DFT results

Formula	Space group	Method	F K-edge XLD [Mb]	BSE depth of the lowest-energy F K-edge XAS peak below the CBM [eV]
OF2	Aea2, no. 41	BSE on r2SCAN	4.61	8.6
NF3	F23, no. 196	BSE on r2SCAN	0.00	9.4
NOF3	P63mc	BSE on r2SCAN	3.20	7.3
BaGa(BO3)F2	P63/m, no. 176	BSE on r2SCAN	2.20	1.8
OF	C2/c, no. 15	BSE on r2SCAN	6.36	6.0
Ni2In-type SrF2	P63/mmc	BSE on r2SCAN	2.68	0.9
GaSO3Cl2F	P1, no. 1	BSE on r2SCAN	9.94	4.1